Simulation summary

We ran DFT-LDA on a two-dimensional (2D) nanosheet of InGaSe2 (#156) (2-layer stack) (remark: doubtful) and found that its conduction band minimum below the vacuum level is 4.62 eV.

We ran DFT-LDA on a two-dimensional (2D) nanosheet of ScBiSSeTe (remark: doubtful) and found that its conduction band minimum below the vacuum level is 5.20 eV.

We ran GGA-PBEsol on the (010) surface of Li2SbNbO6 (Amm2) (10.0 Å film) and found that its conduction band minimum below the vacuum level is 6.19 eV.

When the (001) surface of AgReO4 (#88) (11.6 Å thick layer) is calculated with PW91, the conduction band minimum below the vacuum level is 4.97 eV.

When the (100) surface of Si2CN4 (#41) (5.5 Å thick layer) is calculated with DFT-LDA, the conduction band minimum below the vacuum level is 3.24 eV.

When a two-dimensional (2D) nanosheet of Mg2ZnCl6 (#12) (2-layer stack) is calculated with PBE+D3(BJ), the conduction band minimum below the vacuum level is 3.08 eV.

When a two-dimensional (2D) nanosheet of Sb2Te3 is calculated with HSE, the conduction band minimum below the vacuum level is 4.26 eV.

We ran GGA-PBE on the (11-20) surface of ScCuTe2 (#156) (4.2 Å thick layer) and found that its conduction band minimum below the vacuum level is 4.00 eV.

We ran GGA-PBE on the (100) surface of Cd5S4Se (#44) (6.2 Å thick layer) and found that its conduction band minimum below the vacuum level is 4.04 eV.

We ran rev-vdW-DF2 on the (010) surface of PbSnS2 (Amm2) (10.3 Å film) and found that its conduction band minimum below the vacuum level is 4.11 eV.

We ran r2SCAN+rVV10 on a two-dimensional (2D) nanosheet of Zr2TiSe6 (#12) (2-layer stack) and found that its conduction band minimum below the vacuum level is 5.43 eV.

We ran r²SCAN on a neutral selenium antisite on the tellurium site in a sheet of Al2TeSe (36-atom supercell) (remark: doubtful) and found that its conduction band minimum below the vacuum level is 3.59 eV.

We ran GGA-PBEsol on a sheet of Bi4Sb2S9 and found that its conduction band minimum below the vacuum level is 5.31 eV.

We ran GGA-PBEsol on the (0001) surface of SnGe (#166) (7.1 Å layer with hydrogen surface passivation) and found that its conduction band minimum below the vacuum level is 4.46 eV.

When the (11-20) surface of GaAlN2 (#156) (4.8 Å thick layer) is calculated with r2SCAN+rVV10, the conduction band minimum below the vacuum level is 3.83 eV.

We ran GGA-PBE on the (10-10) surface of R8 Ge (6.5 Å layer with hydrogen surface passivation) and found that its conduction band minimum below the vacuum level is 4.01 eV.

When the (11-20) surface of MgHgZn2O4 (#156) (5.0 Å thick layer) is calculated with r²SCAN, the conduction band minimum below the vacuum level is 4.34 eV.

We ran r²SCAN on the (100) surface of Ga2AlNP2 (#44) (7.3 Å thick layer) and found that its conduction band minimum below the vacuum level is 4.60 eV.

We ran DFT-LDA on a sheet of As2Te3 (C2/m) (4 layers) and found that its conduction band minimum below the vacuum level is 4.55 eV.

When the (11-20) surface of wurtzite GaP (#186) (3.8 Å thick layer) is calculated with rSCAN, the conduction band minimum below the vacuum level is 3.86 eV. Experiment gives GaP (zincblende, F-43m) an electron affinity of 3.8 eV (298 K).

When the (11-20) surface of CdZnTe2 (#156) (6.6 Å thick layer) is calculated with DFT-LDA, the conduction band minimum below the vacuum level is 3.66 eV.

We ran GGA-PBE on the (11-20) surface of ferroelectric LiTaO3 (R3c) (7.8 Å film) and found that its conduction band minimum below the vacuum level is 3.86 eV.

We ran DFT-LDA on the (11-20) surface of hexagonal ZnTe (#186) (6.4 Å thick layer) and found that its conduction band minimum below the vacuum level is 3.80 eV. Measurements on ZnTe (cubic, F-43m) find an electron affinity of 3.5 eV.

When a two-dimensional (2D) nanosheet of W3S4Se2 (#8) (1L nanosheet) is calculated with optB88-vdW (remark: doubtful), the conduction band minimum below the vacuum level is 3.57 eV.